Calculated properties

At the r²SCAN+U level, rhombohedral Fe1 In1 O6 Zn3 (R3m, rhombohedral) shows a maximum magnetic moment on an individual atom of 3.78 μ_B, a magnetisation μ$_{0M}$ of 0.00 T and a magnetic energy difference ΔE = E$_{other}$ − E$_{FM}$ (lowest-energy other order) of -223 meV per magnetic atom.